When an O atom (bonded to 1 Ga and 2 Zn; 3.07 Å from the defect) at an O vacancy (charge 0; the missing O was bonded to 2 In and 1 Ga; nearest metals Ga at 1.8 Å, In at 1.8 Å, In at 2.7 Å, Ga at 2.9 Å and Zn at 3.3 Å) in amorphous InGaZnO4 of low density (5.53 g/cm³) is calculated with r2SCAN (remark: such values missed their lab check; a learned potential made the glass), the ¹⁷O QCC (C_Q) is 4.72 MHz and the electric field gradient asymmetry parameter is 0.38.